Task: estimate the HSE06 result for Tl substituting for In in LaInAl (Pnma) (25% Tl).
Answer: density of states within about 0.4 eV of the Fermi energy 0.548 states/eV per atom

Q: What does HSE06 give for Ca2AgCu3P4 (P-4m2, no. 115)?
A: The density of states within about 0.4 eV of the Fermi energy is 0.241 states/eV per atom.

Task: estimate the BLYP result for the Pt_Rh defect in ScRhSi3 (Cmmm, no. 65) (Pt doping level: 25%).
Answer: density of states within about 0.4 eV of the Fermi energy 0.388 states/eV per atom

Task: estimate the r2SCAN result for Y2Cu4AlGe3 (P-4m2).
Answer: density of states within about 0.4 eV of the Fermi energy 0.306 states/eV per atom

Task: estimate the BEEF-vdW result for the Sn_Mg defect (4-fold site) in β′-Mg9Si5 (1 out of 18).
Answer: density of states within about 0.4 eV of the Fermi energy 0.208 states/eV per atom

Task: estimate the HISS result for the Co_Pd defect (10-fold site) in CaPd12 (P6/mmm, no. 191) (1 out of 36).
Answer: density of states within about 0.4 eV of the Fermi energy 0.423 states/eV per atom, spin polarisation in the vicinity of the Fermi level -52.25 % and largest local magnetic moment (spin contribution) 2.610 μ_B

Task: estimate the GAM result for Zr8C4O3 (C2/m).
Answer: density of states within about 0.4 eV of the Fermi energy 0.344 states/eV per atom

Q: What does r2SCAN give for the Mg_Co defect (12-fold site) in γ′-tetracobalt nitride (Mg doping level: 6.25%)?
A: The density of states within about 0.4 eV of the Fermi energy is 0.763 states/eV per atom, the spin polarisation in the vicinity of the Fermi level is -73.04 %, the net spin magnetic moment per cell is 24.27 μ_B and the largest local magnetic moment (spin contribution) is 2.094 μ_B.

Q: What does HSE06 give for the In_Ge defect in A15 Mo3Ge (Pm-3n, no. 223) (1 out of 8) (remark: doubtful: the average over energy may be far from the value at the Fermi level itself, and can even change the other way)?
A: The density of states within about 0.4 eV of the Fermi energy is 0.404 states/eV per atom.

Q: What does r2SCAN give for Ag8AlGa3 (Cm)?
A: The density of states within about 0.4 eV of the Fermi energy is 0.291 states/eV per atom and the mixing energy relative to Ag2Al and Ag2Ga in the Cmmm structure is 3.074 meV/atom.

Q: What does optB88-vdW give for the Pb_Ru defect in CsCl-type ruthenium monosilicide (Pb doping level: 12.5%)?
A: The density of states within about 0.4 eV of the Fermi energy is 0.621 states/eV per atom.

Q: What does r2SCAN give for Pt substituting for Au (14-fold site) in CaY2Au3 (P4/mmm) (1 in 12)?
A: The density of states within about 0.4 eV of the Fermi energy is 0.554 states/eV per atom.

Task: estimate the r2SCAN result for the Mn_V defect (site 2 of 3) in ScV3Ru4 (P4/mmm, no. 123) (1 out of 12).
Answer: density of states within about 0.4 eV of the Fermi energy 0.839 states/eV per atom, spin polarisation in the vicinity of the Fermi level 32.36 %, net spin magnetic moment per cell 8.13 μ_B and largest local magnetic moment (spin contribution) 4.045 μ_B

Task: estimate the optB88-vdW result for Zr substituting for Ti in TiMoGe4 (C2/m) (1 in 6).
Answer: density of states within about 0.4 eV of the Fermi energy 0.399 states/eV per atom

Q: What does HISS give for Mo substituting for Zr in ZrNi2Si2 (I4/mmm) (1 in 5)?
A: The density of states within about 0.4 eV of the Fermi energy is 0.323 states/eV per atom.

Q: What does r2SCAN give for Hf3Co2Zn3 (P31m, no. 157)?
A: The density of states within about 0.4 eV of the Fermi energy is 0.643 states/eV per atom.

Q: What does r2SCAN give for the Mo_Cr defect in La2Cr2C3 (C2/m, no. 12) (1 out of 8)?
A: The density of states within about 0.4 eV of the Fermi energy is 0.625 states/eV per atom.

Task: estimate the PBEsol result for Mn4Al13Si4 (I-4m2, no. 119).
Answer: density of states within about 0.4 eV of the Fermi energy 0.453 states/eV per atom, spin polarisation in the vicinity of the Fermi level 5.58 % and largest local magnetic moment (spin contribution) 0.348 μ_B

Q: What does r2SCAN give for La6IrNi (P-1)?
A: The density of states within about 0.4 eV of the Fermi energy is 1.231 states/eV per atom.

Task: estimate the PBEsol result for NbCo7 (Fm-3m, no. 225).
Answer: density of states within about 0.4 eV of the Fermi energy 1.216 states/eV per atom, spin polarisation in the vicinity of the Fermi level -37.36 % and largest local magnetic moment (spin contribution) 1.727 μ_B

Q: What does r2SCAN give for FeCo11Ni3Cu3 (Cm, no. 8) (near pair)?
A: The density of states within about 0.4 eV of the Fermi energy is 0.750 states/eV per atom, the spin polarisation in the vicinity of the Fermi level is -63.76 %, the net spin magnetic moment per cell is 48.73 μ_B, the largest local magnetic moment (spin contribution) is 2.898 μ_B and the pair interaction energy (negative = attractive) is -0.077 eV.

Task: estimate the vdW-DF3-opt1 result for the Zn_Pt defect in fluorite-type platinum dialuminide (Zn doping level: 25%).
Answer: density of states within about 0.4 eV of the Fermi energy 0.352 states/eV per atom

Task: estimate the rVV10 result for a neutral Te-on-Se antisite (site 3 of 6) in NbW3Se6Te2 (Pm) (24-atom cell).
Answer: density of states within about 0.4 eV of the Fermi energy 0.363 states/eV per atom

Task: estimate the HSE06 result for the Nb_W defect (next to 6 V and 2 W) in V3W5 (Im-3m, no. 229) (1 out of 20).
Answer: density of states within about 0.4 eV of the Fermi energy 0.579 states/eV per atom

Q: What does r2SCAN give for the neutral Sn_Ti defect (next to 1 Sn and 11 Ti) in Ti8Sn (I4/mmm, no. 139) (supercell size: 27 atoms)?
A: The density of states within about 0.4 eV of the Fermi energy is 1.152 states/eV per atom.

Q: What does PBEsol give for Hf2Ti3CN4 (I4mm, no. 107)?
A: The density of states within about 0.4 eV of the Fermi energy is 0.354 states/eV per atom.

Task: estimate the HISS result for Mn5Si3-type Y5Si3.
Answer: density of states within about 0.4 eV of the Fermi energy 0.409 states/eV per atom

Task: estimate the r²SCAN+rVV10+SOC result for W substituting for Sc (8-fold site) in Sc3NiC4 (Immm) (1 in 12).
Answer: density of states within about 0.4 eV of the Fermi energy 0.327 states/eV per atom

Q: What does PBEsol give for ordered TaMo0.75W0.25N (I4mm, no. 107)?
A: The density of states within about 0.4 eV of the Fermi energy is 0.241 states/eV per atom and the mixing energy relative to TaMoN and TaWN in the P4/nmm structure is -0.836 meV/atom.

Q: What does r2SCAN give for the Zn_Ni defect in Pt5NiP (P4/mmm, no. 123) (1 out of 4)?
A: The density of states within about 0.4 eV of the Fermi energy is 0.674 states/eV per atom, the spin polarisation in the vicinity of the Fermi level is -32.25 % and the largest local magnetic moment (spin contribution) is 1.252 μ_B.

Task: estimate the HSE06 result for LaMn3Ge2 (P6_3/mmc, no. 194).
Answer: density of states within about 0.4 eV of the Fermi energy 0.431 states/eV per atom, spin polarisation in the vicinity of the Fermi level -48.08 % and largest local magnetic moment (spin contribution) 4.551 μ_B

Task: estimate the r²SCAN+SOC result for the neutral Si_Cu defect in La2CuZnSi2 (P-6m2, no. 187) (supercell size: 24 atoms).
Answer: density of states within about 0.4 eV of the Fermi energy 0.517 states/eV per atom